1. β-ZrF4(-111), reaction Zr(CO)* + CO(g) → Zr(CO)2* at a top Zr atom (originally bonded to 6 F), 1.80 nm² cell: HSE06-D3(BJ)//r2SCAN+rVV10 (remark: not checked against measurements; a state may be metastable) reaction energy of the ligand uptake step -0.04 eV
2. interstitial H in amorphous InGaZnO4 of low density (4.75 g/cm³), 168-atom sample no. 3: HSE06 + transition-state theory with r2SCAN prefactors (remark: a learned potential made the glass; the activation energy is too high, to judge by measurements) log₁₀(D / cm² s⁻¹) in charge state +1 at 100 °C -23.4, log₁₀(D / cm² s⁻¹) in charge state +1 at 200 °C -18.8, log₁₀(D / cm² s⁻¹) in charge state +1 at 300 °C -15.8, log₁₀(D / cm² s⁻¹) in charge state +1 at 400 °C -13.6
3. the 180° domain wall on (31-40) in wurtzite CuBr, an IDB* with a kink every 3½ cells, whose step moves those kinks, at -3% biaxial strain across the polar axis: r2SCAN+rVV10 (remark: not checked against measurements; the cell's two walls may interact) domain wall energy -67.6 mJ/m²
4. amorphous-phase MgSiO3, reaction Mg-O + HF → Mg-F + H-O of one molecule with one Mg-O bond, for one reaction site picked to give a low-energy transition state, where O joining 1 Si and 1 Mg at 148° is displaced from Mg bonded to 5 O, breaking a 1.86 Å bond: PBE0-D3(BJ) on r2SCAN+rVV10 geometries (remark: a learned potential made the glass; the molecule falls apart with no barrier; the attacked bond doesn't fully break) calculated Γ-point band gap of the product supercell 6.40 eV
5. bare TiN(100) surface, H2O adsorbed on a full inhibitor layer of ethanol (bound by EtOH → C2H5O* + ½ H2; 6.7 per nm²), supercell area of 1.78 nm²: RPBE//r2SCAN+rVV10 (remark: r2SCAN+rVV10 missed its lab check on layers' densities and losses; the reference surface relaxed to a lower form) E_ads of the molecule (negative = bound) -0.13 eV
6. Hf/o-HfO2/Hf stack in short circuit ((001)-oriented Pca2_1 film, (0001)-oriented metal), 8 cation planes thick, hcp Hf strained to fit the film, abrupt single-domain model, polarization counted from cubic fluorite, planes counted from the interface that the polarization points away from: r2SCAN+rVV10 (remark: not checked against measurements; the electrode is strained by up to 5.6%) layer-averaged cation Bader charge (cation layer 1) 2.27 e, layer-averaged cation Bader charge (cation layer 2) 2.65 e, layer-averaged cation Bader charge (cation layer 3) 2.65 e, layer-averaged cation Bader charge (cation layer 4) 2.65 e, layer-averaged cation Bader charge (cation layer 5) 2.65 e, layer-averaged cation Bader charge (cation layer 6) 2.65 e
7. CH2CHO adsorbed on the Mo (321) facet: optB88-vdW//rev-vdW-DF2 (remark: the same calculation in rev-vdW-DF2 missed its lab check) ΔE_f (vs. CH4(g), H2O(g), H2(g)) 0.37 eV
8. B-doped wurtzite GaN with B on 4.17% of cation sites, (0001) film with ε_xx = ε_yy = -1% in the film plane, one Ga46B2N48 SQS supercell, all dipoles reversed together via the layered hexagonal structure: r2SCAN+rVV10 (remark: this method missed its lab check; real films switch at far lower fields) forward-switching intrinsic E_c, from the steepest gradient of the energy–polarization path 44.9 MV/cm, theoretical intrinsic coercivity from the steepest slope of the polarization-reversal path, backward 44.9 MV/cm
9. tantalum (Im-3m), Ti solute: PBEsol on r2SCAN geometries (remark: the same calculation in r2SCAN missed its lab check on differences between solutes) equilibrium E_a for diffusion via vacancies, from the ground-state site 3.93 eV
10. carbon-doped oxide (SiCOH) with one CH3 per Si (amorphous Si22C22O33H66 model), reaction Si-O + H2O → Si-OH + H-O of one molecule with one Si-O bond, in the final state after cleaving one typical 1.62 Å bond of a 168° Si–O–Si bridge, attacked Si center with 3 O and 1 C ligands, leaving O linked to 2 Si: r2SCAN+rVV10 (remark: the glass is a bond-switching model) Bader charge on the attacked Si atom 3.15 e, net Bader charge on the departing O -1.49 e, AIM charge on the oxygen atom from the reactant molecule -1.48 e, transferred-H Bader charge 0.66 e
11. HF2⁻-induced splitting of Hf(OH)3-OHf(OH)3 (HfO2 model cluster) at its Hf–O bond under aqueous conditions, pathway with the entering group first bound to the metal, at 1 M etchant with 2 more explicit waters: ωB97M-V/SMD//B3LYP-D4 (remark: this method missed its lab check; includes the metal's uptake of water; the metal may hold too few waters; forms with a further bridge, which can be much lower, were left out) Gibbs free energy of association of the separated reactants into the reactant complex at 25 °C -37.6 kJ/mol, G_rel of the 1st TS (forming Hf–F bond, 25 °C, zero at separated reactants) -23.4 kJ/mol, Gibbs energy change at 25 °C from the separated reactants to the first intermediate (bond uncleaved, metal bearing a new group other than water) -107.0 kJ/mol, Gibbs energy ΔG of transition state 2 (transfer of hydrogen) relative to the infinitely separated reactants at 25 °C -88.8 kJ/mol, Gibbs energy of the 2nd intermediate with respect to the infinitely separated reactants at 25 °C (bond retained, new group other than water coordinated to the metal) -112.1 kJ/mol, G(TS3, Hf-F forming) − G(separated reactants) at 25 °C -91.8 kJ/mol
12. the aqueous cleavage of the Si-O bond of Si(CH3)2(OSi(CH3)3)-OSi(CH3)3 by acid hydrolysis with H3O⁺, 3 further explicit waters, etchant at 1 mol/L, direct path with no adduct: B3LYP-D4/C-PCM (remark: this method missed its lab check; the vibrations don't confirm a saddle; probably too high, as the hydronium must stay beside the bond) Gibbs free energy rise ΔG (25 °C, between the two barrier-defining points of ωB97M-V) 98.3 kJ/mol
13. IrMo3 (Pm-3n): TASK (remark: not checked against measurements; the lattice has imaginary phonons at 295 K in one or more functionals) Sharvin conductance per unit area through the (001) plane 0.760 ×10¹⁵ S/m², Sharvin conductance per unit area through the (110) plane 0.838 ×10¹⁵ S/m², Sharvin conductance per unit area through the (111) plane 0.889 ×10¹⁵ S/m², direction-averaged specific Sharvin conductance 0.838 ×10¹⁵ S/m²
14. dissociative electron capture by gaseous SeO2Cl to give SeOCl + O⁻: r2SCAN-D4//ωB97X-D3(BJ) (remark: not checked against measurements) thermodynamic threshold (T = 0 K) 1.16 eV
15. the reaction SiH3SiH* → SiH3* + SiH* on Si-terminated tetragonal MoSi2(112): harmonic transition-state theory on optB88-vdW//rev-vdW-DF2 (remark: the same calculation in rev-vdW-DF2 missed its lab check on barriers) log10 of the rate constant of the forward reaction in s⁻¹ at 200 °C 4.9, log10 of the rate constant of the forward reaction in s⁻¹ at 300 °C 6.2, log10 of the rate constant of the forward reaction in s⁻¹ at 400 °C 7.1
16. CuAu-ordered Ga0.5Al0.5As, Ge_Ga center, ordered structure, atoms exchanged with the bulk elements: HSE (remark: not checked against measurements) formation energy with the Fermi level at midgap 1.15 eV, q minimizing the formation energy E_f(q) at E_F = E_g/2 above the VBM 1 e, defect formation energy at the valence band maximum (q = +1) 0.22 eV
17. AlMe2Cl adsorbed on aminated monoclinic HfO2(001), with 3.8 bridging NH2 and 3.8 bridging OH per nm², coverage 0.95 per nm², intact: r2SCAN+rVV10 (remark: the surface is metastable, as it has a lower form) energy cost of deforming the surface to its adsorbed geometry 0.54 eV, adsorbate distortion energy 0.78 eV, interaction energy of the deformed adsorbate and surface -3.41 eV, non-local dispersion part of the adsorption energy -0.45 eV
18. gas-phase dissociative electron attachment e⁻ + HfI(NMe2)2 → Hf(NMe2)2⁻ + I: B2GP-PLYP-D3(BJ)//ωB97X-D3(BJ) (remark: not checked against measurements; includes a large, rough spin-orbit shift) thermodynamic threshold (T = 0 K) 3.89 eV
19. otherwise H-covered Si(001)-2×1, reaction SnCl2(g) → SnCl2* (addition to dangling bonds; the Sn atom bridges the two sites) at the two atoms of one dimer (bare Ge and bare Ge), 2.36 nm² cell: r2SCAN+rVV10 (remark: not checked against measurements) reaction energy relative to the separated reactants -1.34 eV
20. rutile-structured TiO2 with Ti-site Si substitution (1 in 8 f.u.), (110)-oriented film, in-plane lattice parameters fixed to those of RuO2, space group P1: r2SCAN+rVV10 (remark: not checked against measurements; for one orientation of the dopants) calculated band-gap energy 2.17 eV
21. amorphous In-Ga-Zn-O (In:Ga:Zn = 1:3:6), O atom (of a hydroxyl; neighbours Ga at 1.93 Å (which has 5 O), Zn at 1.93 Å (4 O); H at 0.966 Å; 0.97 Å from the defect) at interstitial H (charge -1; as a hydroxyl; nearest metals Zn at 2.4 Å, Ga at 2.4 Å, Zn at 2.6 Å, Ga at 2.9 Å and Zn at 3.2 Å): r2SCAN ΔSCF (remark: a learned potential made the glass; it may ionize in a larger cell; metals trap two of the electrons, and in HSE06 such forms are almost never as stable as charge +1; without the cell's charged background, about 0.2 eV higher per unit of positive charge) E_B(O 1s) − ⟨E_B(O 1s, defect-free film)⟩ 1.25 eV
22. a-SiO2 (4.1 OH/nm²), reaction [C4H7O2]* + Mo(CO)6 → [C4H7O2]Mo(CO)5* + CO at a full inhibitor layer of butanoic acid (bound by nPrCOOH + OH* → C4H7O2* + H2O; 3.4 per nm²), less one molecule per cell,, supercell area of 1.45 nm²: ωB97M-V//r2SCAN+rVV10 (remark: not checked against measurements; a higher saddle may lie on the way; an unconfirmed saddle; one patch of a glass that a learned potential made; the slab has a lower form) apparent activation energy relative to the separated reactants 0.50 eV, reaction barrier from the adsorbed state 1.23 eV
23. gas-phase reaction SiBr2(CH3)2 → C2H6 + SiBr2: ωB97M(2)//PBE0-D3(BJ) (remark: not checked against measurements) heat of reaction, ΔH, at 298 K 206.7 kJ/mol
24. reaction dmap* → CH3N(CH3)CH2C(CH3)O* + H* on Ni/Si-terminated NiSi(111), dmap: 1-dimethylamino-2-propoxide: RPBE//rev-vdW-DF2 (remark: not checked against measurements) reaction energy with each species adsorbed separately -0.06 eV